crystal & space group & system & functional & remark & isotropic ⁹¹Zr hyperfine coupling a [MHz] \\
\hline
monoclinic ZrO2 & P21/c & Al on Zr's site next to Cl on O's site, charge +1, spin 1/2, on the O site with 3 Zr at a mean 2.09 Å, about C1 symmetry, nucleus: Zr with 7 O at 2.01 to 2.41 Å, 2.17 Å from the atom with the most spin & hybrid DFT (HSE06) & this charge is never the stable one; the isotropic part is numerically unsure by about 3 MHz; the isotropic part lacks core polarization & 11.7 \\
ordered Hf$_{0.5}$Zr$_{0.5}$O$_2$ & No. 7 & point defect Mn$_{\mathrm{Hf}}$, polar orthorhombic phase, Hf and Zr in alternate (001) planes, charge -1, spin 2, about C1 symmetry, nucleus: Zr with 7 O at 2.04 to 2.25 Å, 3.37 Å from the atom with the most spin & DD-PBE0 on HSE06 geometries & hardly checked against measurements for such a metal; the isotropic part is numerically unsure by about 3 MHz; the isotropic part lacks core polarization & -1.75 \\